Calculated properties

Task: estimate the PBE0-D3(BJ)/SMD//B3LYP-D4 result for the reaction of H$_3$O⁺(aq) with the low-k SiOCH model cluster Si(CH$_3$)$_3$-CH$_3$ that hydrolyzes the Si–C bond (3 additional explicit waters, etchant concentration 1 mol/L, direct mechanism with no adduct formation, alternative to the lowest-energy path located) (remark: this method missed its lab check; probably too high, as the hydronium must stay beside the bond).
Answer: ΔG‡(25 °C, largest rise from reactants or any earlier minimum) 157.4 kJ/mol

Task: estimate the ωB97M-V/SMD//B3LYP-D4 with 12 explicit outer waters result for the binding of C$_5$H$_7$NO$_4$²⁻ to [Cu(H$_2$O)$_4$]⁺ in water to give [Cu(C$_5$H$_7$NO$_4$)(H$_2$O)]⁻ and 3 H$_2$O (ligand, in any protonation state: L-glutamate) (remark: this method missed its lab check; the method's mean absolute error on like measurements is 1.8 log units).
Answer: binding constant expressed as log10 K at 25 °C 7.4 and standard Gibbs free energy change for the reaction at 25 °C -42.0 kJ/mol

Task: estimate the optB88-vdW//rev-vdW-DF2 result for CH* on Co(0001) (remark: the same calculation in rev-vdW-DF2 missed its lab check).
Answer: formation energy with CH$_4$(g) and H$_2$(g) as reference states 1.05 eV

Q: What does rev-vdW-DF2 give for a 4-layer stack of BN in Ab Bc Cb Ac stacking (sites lettered from the bottom, anions in capitals) (remark: not checked against measurements)?
A: The fixed lattice constant (a = a$_{monolayer}$) is 2.509 Å, the layer-layer binding energy per vdW interface is 21.05 meV Å⁻², the electrostatic potential difference (vacuum above minus vacuum below) is 0.0 mV and the vertical electric polarisation P_2D (upwards taken as positive) is 0.000 pC/m.

Q: What does rev-vdW-DF2 give for an ordered monolayer of the phosphonic acid C4H11O3P (R-PO(OH)2 → RPO3H* + H*, R = butyl, H* on a surface anion) on bare α-Al2O3(0001) (5.11 molecules per nm², 1 per cell) (remark: this kind of calculation missed its lab check; such tilts were far too large; protons moved, so the layer isn't quite the equation's product; includes a rearrangement of the surface)?
A: The tail tilt angle θ from the surface normal is 39 deg.

Q: What does transition-state theory on optB88-vdW//r2SCAN+rVV10 give for the reaction C3H9Si* + H2 → C3H10Si + H* at a full inhibitor layer of chlorotrimethylsilane (bound by SiMe3Cl → SiC3H9* + Cl*; 2.0 per nm²) on clean (110) surface of molybdenum (1.54 nm² supercell, gas pressure 10 Pa) (remark: r2SCAN+rVV10 missed its lab check on layers' densities and losses; a barrierless path may exist; the products lie above the transition state; the saddle covers only an earlier part of the step)?
A: The activation energy of the reaction from the adsorbed state, from the local Arrhenius slope at 250 °C is 0.21 eV, the log10 k$_{fwd}$ (k$_{fwd}$ in s⁻¹, adsorbed reactant) at 250 °C is 9.3 and the log10 of the reaction probability at 250 °C is -3.8.

Task: estimate the TASK on r2SCAN geometries result for bulk GaN (P63mc) in which zinc occupies 2.78% of the gallium positions (impurity density 1.2×10²¹ cm⁻³) (periodic neutral impurities, r2SCAN lattice of the undoped host, spin-orbit coupling neglected) (remark: the same calculation in HSE06 missed its lab check).
Answer: calculated change in E$_g$ on adding as many holes to the undoped host in jellium 0.035 eV, upward shift of the absorption onset energy (pristine host, same hole density, uniform neutralising background) 0.312 eV, optical mass m$_{opt}$ with the acceptors replaced by host atoms and jellium at the same hole count 1.40 m_e and unscreened plasma energy of the pristine host with as many holes and a uniform compensating background charge 1.10 eV

Task: estimate the r²SCAN result for the V$_\text{Si}$–H$_\text{i}$ center in 4H-carborundum (4H polytype, charge -1, C3v symmetry, local vibrational mode: the 2nd highest of 3, a bend or wag of H across its bond to C, 2-fold degenerate) (remark: the ground state's spin is unsure).
Answer: harmonic vibrational frequency 1031 cm-1 and wavenumber ν̃ in the harmonic approximation from the smaller displacement set of the XC functional comparison 1033 cm-1

Q: What does ωB97M-V//r2SCAN+rVV10 give for the reaction APTES → C9H22NO3Si* + H* (by N-H scission, opening one of the surface's Si-O bonds; APTES = (3-aminopropyl)triethoxysilane) on methylated amorphous SiO2 (a model of SiOCH), with 2.8 Si-CH3 and 1.4 OH per nm² (1.45 nm² cell) (remark: not checked against measurements; one patch of a glass that a learned potential made; the slab may have a lower form)?
A: The ΔE$_{rxn}$ (separated reactants → adsorbed products) is -0.99 eV.

Q: What does LAK on r2SCAN geometries give for an O atom (bonded to 2 In and 1 Ga at 1.89 to 2.40 Å) in amorphous InGaZnO4 of low density (5.24 g/cm³) (defect-free, quenched sample 1) (remark: such values missed their lab check; a learned potential made the glass)?
A: The nuclear quadrupole coupling constant C_Q of ¹⁷O is -2.84 MHz.

Q: What does r2SCAN+rVV10 give for a gain peak (mostly the P-H stretch of PH2 bonded to Si) in the infrared difference spectrum (after less before, reacting groups only, field normal to the surface, 20 cm-1 line width) of the step PH3(g) → PH2* + H* (at the two atoms of one dimer (bare Si and bare C)) on bare Si(001)-2×1 (2.4 nm² surface cell) (remark: the product may have lower forms)?
A: The harmonic frequency is 2343 cm-1.

Q: What does r2SCAN+rVV10 give for SiMe3(NHSiMe3) adsorbed on bare monoclinic ZrO2(-111) (molecularly adsorbed at 0.75 per nm²) (remark: at best metastable, as a reacted form is lower in r2SCAN+rVV10)?
A: The deformation energy of the surface is 0.16 eV, the ΔE$_{def}$ of the adsorbate is 0.46 eV, the adsorbate-surface interaction energy relative to the deformed fragments is -1.99 eV and the dispersion component of the adsorption energy from the nonlocal correlation functional is -0.72 eV.

Q: What does RPBE ΔSCF on r2SCAN+rVV10 geometries give for a Cl atom (bonded to 3 Ir of the surface) of reacted ClF3 (split into Cl (on Ir) and 3 × F (on Ir)) on pristine iridium (111) substrate (at a coverage of 0.98/nm²) (remark: not checked against measurements; other products may be lower)?
A: The ΔBE(Cl 2p3/2) vs. Cl bonded to 3 F in gas-phase ClF$_3$, after adding the work function Φ of the adsorbate-free surface is -8.30 eV.

Q: What does r2SCAN+rVV10 give for a free-standing rock-salt (Fm-3m) MgO(210) slab with 14 cation layers (adsorbate-free) (remark: not checked against measurements)?
A: The layer-averaged bond length for cation layer 1 (layer 1 outermost, both faces averaged) is 2.033 Å, the layer-averaged bond length for cation layer 2 (layer 1 outermost, both faces averaged) is 2.044 Å, the layer-averaged bond length for cation layer 3 (layer 1 outermost, both faces averaged) is 2.093 Å, the layer-averaged bond length for cation layer 4 (layer 1 outermost, both faces averaged) is 2.089 Å, the layer-averaged bond length for cation layer 5 (layer 1 outermost, both faces averaged) is 2.102 Å and the layer-averaged bond length for cation layer 6 (layer 1 outermost, both faces averaged) is 2.087 Å.

Q: What does r2SCAN with HSE06 band edges give for interstitial C in monoclinic HfO2 in P21/c (remark: a further charge may be stable; a lower state may be missing)?
A: The maximum stable charge state, q$_{max}$ is 4 e and the lowest stable charge state q is 0.00 e.

Task: estimate the transition-state theory with Eckart tunneling on r2SCAN-D4//ωB97X-D3(BJ) (ωB97X-V for some structures) result for the gas-phase oxidative addition Ru(PhEt) + NH3 → RuH(PhEt)(NH2) (PhEt: ethylbenzene) (remark: the same calculation in ωB97M-V missed its lab check on rates; needs a change of spin, so may be far slower; may be far slower at low pressure).
Answer: decadic logarithm of the infinite-pressure rate coefficient in cm³ s⁻¹ molecule⁻¹ for the triplet route at 100 °C -9.8, decadic logarithm of the infinite-pressure rate coefficient in cm³ s⁻¹ molecule⁻¹ for the triplet route at 200 °C -10.4, decadic logarithm of the infinite-pressure rate coefficient in cm³ s⁻¹ molecule⁻¹ for the triplet route at 300 °C -10.8 and decadic logarithm of the infinite-pressure rate coefficient in cm³ s⁻¹ molecule⁻¹ for the triplet route at 400 °C -11.0